Calculations on V2CAs (P63/mmc) (element: V) with r2SCAN, initial state alone yield an average vanadium 2p3/2 XPS binding energy (initial-state estimate) of 513.25 eV and a largest initial-state V 2p3/2 core-level shift between any two sites of 0.00 eV.